Calculated properties

According to ωB97X-D3(BJ), the reactant complex of the gas-phase protolysis Cu(iPr-amd) + CH3CH(CH3)OH → Cu(CH3CH(CH3)O) + HiPr-amd (singlet; HiPr-amd: N,N'-diisopropylacetamidine, iPr-amd: N,N'-diisopropylacetamidinate) has a Cu-N distance (bond that the reaction breaks) of 1.90 Å, a Cu-N Mayer bond order (bond that the reaction breaks) of 0.69, a H-O distance (bond that the reaction breaks) of 1.06 Å, a H-O Mayer bond order (bond that the reaction breaks) of 0.74, a Cu-O distance (bond that the reaction forms) of 1.99 Å and a Cu-O Mayer bond order (bond that the reaction forms) of 0.43.